Calculated properties

compound & case & method & remark & result \\
\hline
amorphous HfO2 with 6.7 OH per nm² & N atom (in a molecule with no bond to the surface; bonded to H and 2 Si; accepting an H bond from O, donating an H bond to O) of intact adsorbed SiMe3(NHSiMe3), coverage 0.84 per nm² & HSE06 ΔSCF on r2SCAN+rVV10 geometries & its lab check passed, but had no case like this; one small patch, and a learned potential made the glass & N 1s BE (vs. E$_{vac}$ of the adsorbate-free surface, one-point calibration to experiment) 402.65 eV \\
bare, unpassivated (10-10) GaN & surface N atom (bonded to H and 3 Ga; level with the adsorbate-free surface's top heavy atom) beside reacted H2O (split into OH (on Ga) and H (on N)), coverage 1.01 per nm² & HSE06 ΔSCF on r2SCAN+rVV10 geometries & its lab check passed, but had no case like this; other products may be lower & N 1s BE (vs. E$_{vac}$ of the adsorbate-free surface, one-point calibration to experiment) 402.69 eV; N 1s binding energy shift relative to the substrate peak 0.90 eV \\